Calculated properties

We ran TPSSh on CdMg$_{3}$Se$_{4}$ (Cmmm) (at the lattice parameters of Mg$_{3}$ZnSe$_{4}$) and found that its calculated smallest direct gap is 1.766 eV.
When RbMgAuSe2 (Cmme) (on the lattice of RbMgAuTe2) is calculated with r2SCAN, the calculated smallest direct gap is 2.261 eV.
We ran RS-DDH on TlSr$_{2}$IO$_{6}$ (R3) and found that its calculated smallest direct gap is 4.662 eV.
We ran PBEsol on Cs$_{2}$Se (Fm-3m) (at the lattice parameters of Cs$_{2}$S) and found that its calculated smallest direct gap is 2.566 eV.
When InAl4P4Sb (R3m) (+3% uniaxial strain along [11-20], other dimensions held) is calculated with optB88-vdW, the calculated smallest direct gap is 0.534 eV.
We ran DD-r2SCANH on ZnMg$_{2}$N$_{2}$ (C2/m) and found that its calculated smallest direct gap is 2.219 eV.
When IF (P2$_{1}$/c) is calculated with DD-PBE0, the calculated smallest direct gap is 2.705 eV.
When Cs$_{5}$ClI$_{4}$ (Immm) (at the lattice parameters of Rb$_{5}$ClI$_{4}$) is calculated with PBEsol, the calculated smallest direct gap is 4.019 eV.
When Zn$_{2}$CdBeTe$_{4}$ (Cm) is calculated with LDA, the calculated smallest direct gap is 1.177 eV.
We ran HSE06 on B4 MgSe ([1-100] axis strained uniaxially by +0.75%) and found that its calculated smallest direct gap is 3.612 eV, its energy relative to the unstrained cell is 0.234 meV/atom and its uniaxial stress, positive in tension is 0.363 GPa. When unstrained MgSe (zinc blende, F-43m) is measured, the band gap is 4.05 eV (300 K).
When NaLi2N (I-4m2) is calculated with HSE06, the calculated smallest direct gap is 1.114 eV.
We ran LDA on CsI$_{2}$ (C2/m) (biaxial ε$_{∥}$ = +2%, (100) plane) and found that its calculated smallest direct gap is 1.614 eV.